Simulation summary

Within DFT-r2SCAN, CoP3 (Im-3) is found to have a total magnetic moment per atom of 0.00 Bohr magnetons per atom.
LaNiPbH2 (P63/mmc) was studied in DFT-r2SCAN, where its total magnetic moment per atom equals 0.00 Bohr magnetons per atom.